Calculated properties

At the HSE level, an isolated sheet of PbHgTe2 (two layers, parallel, Te over Te) (remark: doubtful: the k-mesh, or the interpolation on it, may be too coarse) shows a computed smallest direct gap of 0.818 eV.
According to HSE06@PBE, an isolated sheet of Bi2S3 (two layers, parallel, S over S) has a computed smallest direct gap of 1.662 eV.
At the PBE+D3(BJ) level, a sheet of InTe (two layers, turned 180°, Te over In) shows a computed smallest direct gap of 1.108 eV.
According to HSE, an isolated sheet of PtSSe (two layers, turned 180°, Se over Se) has a computed smallest direct gap of 1.839 eV.
According to MS2, an isolated sheet of GaS (two layers, parallel, S over Ga) has a computed smallest direct gap of 2.686 eV.
According to HSE, a sheet of MgI2 (two layers, parallel, I over I) has a computed smallest direct gap of 4.954 eV.
At the HSE06@PBE level, a sheet of PtTe2 shows a computed smallest direct gap of 1.614 eV.
According to GGA-PBEsol, an isolated sheet of MoSeTe (two layers, turned 180°, Se over Te) has a computed smallest direct gap of 0.822 eV.